Computed values

formula, symmetry, case, method, result
Y2CoNi4Si3, P-4m2, at 4 GPa, TASK, magnetic moment 0.25 μB/atom
monoclinic CCl3F3Si, "C2/m, no. 12", -, HSE06+D3, calculated band gap 7.86 eV